First-principles data

r2SCAN predicts that PtSr (space group #194) has a states at Fermi level with spin-orbit coupling of 0.30 per eV per atom.
r²SCAN+U predicts that PdCoTeO6 (space group #163) has a hole mass (in the ab plane) of 4.0 m_e and a hole mass (along c) of 2.3 m_e.
r2SCAN predicts that Sr4Ba (space group #166) has a nearest neighbours (Sr–Sr) of 4.31 Å and a nearest neighbours (Ba–Ba) of 4.38 Å.
r2SCAN gives Pt2Mg3Y (space group #26) an absorption of a small sphere in water (400 to 700 nm) of 22 μm²/μm³ and an absorption of a small sphere in water (700 to 1350 nm) of 4.8 μm²/μm³.